Calculated properties

- Ba2AgGaS4 (barium silver gallium sulfide) (space group P21/c, #14): r2SCAN+rVV10 volume 25 Å^3/atom
- Na5BiO5 (sodium bismuth oxide) (space group C2/m, #12): r2SCAN volume 14 Å^3/atom
- IrSeI (space group C2/m, #12): r2SCAN+rVV10 volume 25 Å^3/atom
- Rb3PbZn2F9 (rubidium lead zinc fluoride) (space group P-3m1, #164): r2SCAN volume 16 Å^3/atom
- Sr3FeTa2O9 (space group C2/m): r2SCAN+U volume 13 Å^3/atom
- In2UI8 (space group C2/m): r2SCAN+rVV10 volume 47 Å^3/atom
- (H3O)K2UO2(C2O4)2(HSeO3)·H2O (space group P-1): r2SCAN+U volume 13 Å^3/atom
- CsCaCrF6 (cesium calcium chromium fluoride) (space group Imma, #74): r2SCAN+U volume 17 Å^3/atom
- YPuO4 (yttrium plutonium oxide) (space group P4/mmm, #123): r2SCAN+U volume 13 Å^3/atom
- MgSe2O6F2 (space group P-3): r2SCAN+rVV10 volume 14 Å^3/atom
- Ni-Cu-Al compound Ni2CuAl3 (space group P4/mmm, #123): r2SCAN volume 12 Å^3/atom
- Ba-Ag-Zn compound Ba3Ag4Zn2 (space group C2/m, #12): r2SCAN volume 29 Å^3/atom